First-principles data

Task: estimate the r2SCAN result for the Cu-substituted Σ5 (210)[001] STGB (Ni site) of CsCl-type NiAl (1.36 at/nm² of solute).
Answer: smallest distance between an copper atom and any nickel atom 2.45 Å, smallest distance between an copper atom and any aluminum atom 2.45 Å, QTAIM (Bader) atomic charge of the Cu solute -1.12 e and Δδn (normal expansion, relative to clean GB) 0.02 Å